Simulation summary

Q: What does r²SCAN+rVV10 give for NaP$_2$Sn$_2$ (space group P$\bar{3}$m1)?
A: The sliding barrier ΔE$_{slide}$ is 20.42 meV Å⁻² and the barrier height for layer gliding (at the higher-barrier gap where there are two) is 20.42 meV Å⁻².

Q: What does r²SCAN+rVV10 give for lead carbodiimide (PbCN$_2$) (space group P2$_1$/m)?
A: The sliding barrier ΔE$_{slide}$ is 2.53 meV Å⁻² and the barrier height for layer gliding (at the higher-barrier gap where there are two) is 2.53 meV Å⁻².